Calculated properties

Compound; Space group; Case; Method; Remark; Result
tetragonal dicobalt boride; I4/mcm; uniaxial [110] strain of +1%, laterally clamped; GGA-PBEsol; -; "mean distance to the nearest neighbour 2.106 Å; shortest distance from Co to its first shell of neighbours 2.108 Å; longest distance from Co to its first shell of neighbours 2.660 Å"
trigonal SnAs₄Se₇; P3̄m1; uniaxial [112̄0] strain of +2.4%, laterally clamped; r2SCAN+rVV10; -; "mean distance to the nearest neighbour 2.696 Å; shortest distance from As to its first shell of neighbours 2.598 Å; longest distance from As to its first shell of neighbours 2.868 Å"
hexagonal K₆AsBi; P6̄m2; (101̄0) in-plane biaxial strain of +1%, no out-of-plane cell relaxation; HSE; -; "mean distance to the nearest neighbour 3.475 Å; shortest distance from Bi to its first shell of neighbours 3.481 Å; longest distance from Bi to its first shell of neighbours 3.996 Å"
rhombohedral Sr₂AsBr; R3̄m; with the lattice vectors of Sr₂AsCl; HSE; -; "mean distance to the nearest neighbour 3.101 Å; mean distance from the Br site to its 6 nearest neighbours 3.305 Å"
rhombohedral KYIn₂Cl₆; R3; +3% shear, axes [11̄00] and [0001]; HSE; -; "mean distance to the nearest neighbour 2.787 Å; shortest distance from Cl to its first shell of neighbours 2.623 Å; longest distance from Cl to its first shell of neighbours 2.672 Å"
trigonal TaSn₃SSe₇; P3m1; (0001) in-plane biaxial strain of +1%, no out-of-plane cell relaxation; r2SCAN+D3(BJ); -; "mean distance to the nearest neighbour 2.667 Å; shortest distance from Se to its first shell of neighbours 2.645 Å; longest distance from Se to its first shell of neighbours 2.696 Å"
triclinic C₈H₁₄O₆Se₂; P1̄; with the lattice vectors of C₈H₁₄O₆S₂; HSE06+D3; -; "mean distance to the nearest neighbour 1.167 Å; mean distance from the Se site to its first shell of neighbours 1.683 Å"
cubic barium bismuth oxide; Pm3̄m; under an applied pressure of 4.5 GPa; GGA-PBEsol; doubtful: the cells may differ in a second way, such as a distortion that only some of them made, so their differences needn't come from the stated change; "mean distance to the nearest neighbour 2.330 Å; shortest distance from Bi to its first shell of neighbours 2.148 Å; longest distance from Bi to its first shell of neighbours 2.164 Å"
tetragonal Sm₂BiO₂; I4/mmm; with the lattice vectors of La₂BiO₂; GGA-PBEsol; -; "mean distance to the nearest neighbour 2.579 Å; mean distance from the Sm site to its 4 nearest neighbours 2.288 Å"
orthorhombic Ta₅Mn; Cmmm; (001) in-plane biaxial strain of -4.5%, no out-of-plane cell relaxation; r²SCAN; -; "mean distance to the nearest neighbour 2.651 Å; shortest distance from Ta to its first shell of neighbours 2.584 Å; longest distance from Ta to its first shell of neighbours 3.213 Å"
orthorhombic IrRh₃Al₁₂; Imm2; +5.4% shear, axes [100] and [001]; r²SCAN; -; "mean distance to the nearest neighbour 2.491 Å; shortest distance from Rh to its first shell of neighbours 2.428 Å; longest distance from Rh to its first shell of neighbours 2.908 Å"
monoclinic Ba₄Se₃; C2/m; with the lattice vectors of Sr₄Se₃; GGA-PBEsol; -; "mean distance to the nearest neighbour 3.077 Å; mean distance from the Ba site to its first shell of neighbours 3.105 Å"
In4SbSe3; I4/mmm; +1% biaxial strain in the (001) plane, other dimensions held; r²SCAN; -; "mean distance to the nearest neighbour 2.930 Å; shortest distance from Se to its first shell of neighbours 2.892 Å; longest distance from Se to its first shell of neighbours 2.993 Å"
tetragonal Fe₃Co₃Ni; I4mm; (110) in-plane biaxial strain of +2.4%, no out-of-plane cell relaxation; r²SCAN; -; "mean distance to the nearest neighbour 2.501 Å; shortest distance from Fe to its first shell of neighbours 2.513 Å; longest distance from Fe to its first shell of neighbours 2.707 Å"
hexagonal SrRh₆Sn₃As; P6̄m2; +2.25% shear, axes [112̄0] and [11̄00]; r²SCAN; -; "mean distance to the nearest neighbour 2.613 Å; shortest distance from As to its first shell of neighbours 2.471 Å; longest distance from As to its first shell of neighbours 2.573 Å"
Pt2Al3; P-3m1; +1.5% shear strain between [0001] and [1-100]; r²SCAN; -; "mean distance to the nearest neighbour 2.510 Å; shortest distance from Pt to its first shell of neighbours 2.494 Å; longest distance from Pt to its first shell of neighbours 2.986 Å"
wolframite InTaO4; P2/c; +2.25% shear strain between [100] and [010]; r²SCAN; -; "mean distance to the nearest neighbour 1.964 Å; shortest distance from Ta to its first shell of neighbours 1.892 Å; longest distance from Ta to its first shell of neighbours 2.155 Å"
cubic FeZn₆; Fm3̄m; (111) in-plane biaxial strain of +3%, no out-of-plane cell relaxation; GGA-PBEsol; -; "mean distance to the nearest neighbour 2.617 Å; shortest distance from Zn to its first shell of neighbours 2.617 Å; longest distance from Zn to its first shell of neighbours 2.668 Å"
trigonal Zr₂TiCN₂; P3m1; +3.6% shear, axes [0001] and [11̄00]; r²SCAN; -; "mean distance to the nearest neighbour 2.219 Å; shortest distance from C to its first shell of neighbours 2.172 Å; longest distance from C to its first shell of neighbours 2.303 Å"
Ca2ZnNSb; P21/m; +1% biaxial strain in the (100) plane, other dimensions held; HSE; -; "mean distance to the nearest neighbour 2.256 Å; shortest distance from Sb to its first shell of neighbours 2.586 Å; longest distance from Sb to its first shell of neighbours 2.586 Å"
ThCr2Si2-type BaRu₂As₂; -; with the lattice vectors of BaMn₂As₂; GGA-PBEsol; -; "mean distance to the nearest neighbour 2.612 Å; mean distance from the Ru site to its 4 nearest neighbours 2.408 Å"
Sc2PtGa; P4/mmm; on the lattice of Sc2CoGa; r²SCAN; -; "mean distance to the nearest neighbour 2.810 Å; mean distance from the Pt site to its 8 nearest neighbours 2.796 Å"
orthorhombic Y₂TaN₃O; Immm; with the lattice vectors of La₂TaN₃O; r²SCAN; -; "mean distance to the nearest neighbour 2.127 Å; mean distance from the Y site to its first shell of neighbours 2.270 Å"
monoclinic MnCoFe₂Ni₂; P2/m; with the lattice vectors of MnCoPt₂Ni₂; GGA-PBEsol; -; "mean distance to the nearest neighbour 2.550 Å; mean distance from the Fe site to its 12 nearest neighbours 2.597 Å"